DFT results

* MgAl2O(BO3)2 [P-31c, No. 163]: HSE06 theoretical least direct gap 6.79 eV, density 2.52 g/cm³, energy above competing phases 21 meV/atom